Na2Ce2US6 (space group C2/m) by r²SCAN+rVV10 -> effective density of valence states at 300 K 1.3e+21 per cm³, distance to the next valence band of its spin 0.00 eV, distance to the valence top of the other spin 0.59 eV
Hf2RhIn (space group P4/mmm) by DFT (r2SCAN) -> nearest neighbours (Hf–Rh) 2.81 Å, nearest neighbours (In–In) 3.06 Å